{"formula": "Ga₄CaO₇", "sg": "C2/c, No. 15", "case": "substitutional Re on the Ga site (ReGa) (site 2 of 2), 1-in-8 replacement", "xc": "HSE", "remark": "doubtful", "maximum local spin moment [Bohr magnetons]": 1.026}
{"formula": "copper(II) tantalate (CuTa₂O₆)", "sg": "Imm2, No. 44", "xc": "GGA-PBEsol", "maximum local spin moment [Bohr magnetons]": 0.577}